| formula | space group | case | functional | result | measured |
|---|---|---|---|---|---|
| zirconium silver arsenide Zr2Ag9As5 | P21/m, No. 11 | no spin | r²SCAN+rVV10 | mass density 8.78 g cm⁻³; E_coh 3.78 eV/atom; DOS at E_F 0.215 per eV per atom | - |
| SrIr5Ge3 | P21/m | - | r2SCAN | mass density 14.23 g cm⁻³; energy above the lowest-energy combination of other phases 48 meV/atom; E_coh 5.88 eV/atom; DOS at E_F 0.39 per eV per atom | - |
| Pd2VGe | P63/mmc | - | r2SCAN | mass density 8.80 g cm⁻³; energy above the lowest-energy combination of other phases 212 meV/atom; E_coh 4.42 eV/atom; DOS at E_F 0.61 per eV per atom | - |
| silver mercury gallium telluride Ag3HgGaTe4 | P-43m, No. 215 | - | r²SCAN+rVV10 | mass density 6.94 g cm⁻³; energy above the lowest-energy combination of other phases 169 meV/atom; E_coh 2.62 eV/atom; DOS at E_F 0.59 per eV per atom | - |
| zirconium(IV) oxide (ZrO2) | C2/c, No. 15 | no spin | r2SCAN | mass density 4.37 g cm⁻³; E_coh 7.32 eV/atom | ZrO2 (phase not stated): cohesive energy = 7.6 eV per atom; ZrO2 (α, monoclinic, P21/c): density = 5.68 g/cm³ (293 K) |
| indium orthovanadate (InVO4) | P21, No. 4 | - | r2SCAN | mass density 6.03 g cm⁻³; energy above the lowest-energy combination of other phases 174 meV/atom; E_coh 5.16 eV/atom | InVO4 (phase not stated): density = 4.61 g/cm³ (crystalline phase) |
| MgCoSiO4 | Pnma | - | r²SCAN+U | mass density 3.97 g cm⁻³; energy above the lowest-energy combination of other phases 13 meV/atom | - |
| tantalum cobalt boride Ta3CoB4 | I41/amd, No. 141 | - | r2SCAN | mass density 13.00 g cm⁻³; energy above the lowest-energy combination of other phases 31 meV/atom; E_coh 7.40 eV/atom; DOS at E_F 0.30 per eV per atom | - |
| chromium iridium selenide Cr2IrSe5 | Pm, No. 6 | - | r²SCAN+rVV10 | mass density 7.19 g cm⁻³; energy above the lowest-energy combination of other phases 78 meV/atom; E_coh 4.17 eV/atom; DOS at E_F 0.23 per eV per atom | - |
| PbCrO4 | Pnma | - | r²SCAN+rVV10 | mass density 6.40 g cm⁻³; energy above the lowest-energy combination of other phases 19 meV/atom; E_coh 4.82 eV/atom | density = 6.21 g/cm³ (orthorhombic); PbCrO4 (P21/c): cohesive energy = 2519.2 kJ/mol (298.15 K, atomisation enthalpy at 298 K) |
| LuYRh8B8 | P-4m2 | - | r2SCAN | mass density 9.39 g cm⁻³; energy above the lowest-energy combination of other phases 24 meV/atom; E_coh 6.27 eV/atom; DOS at E_F 0.45 per eV per atom | - |
| Nb15Al3Sn2 | R32 | - | r2SCAN | mass density 7.92 g cm⁻³; energy above the lowest-energy combination of other phases 23 meV/atom; E_coh 5.91 eV/atom; DOS at E_F 1.45 per eV per atom | - |